Computed values

formula  space group  case  theory  remark  distance from the Na atom to its nearest neighbour, O (charge -2) [Å]  displacement of the Na atom from the lattice site (charge -2) [Å]  distance from the Na atom to its nearest neighbour, O (charge -3) [Å]  displacement of the Na atom from the lattice site (charge -3) [Å]
tetragonal Zn2SnO4  P4_122  sodium substitutional on tin (NaSn)  r2SCAN  this charge state isn't settled  2.24  0.03  2.22  0.04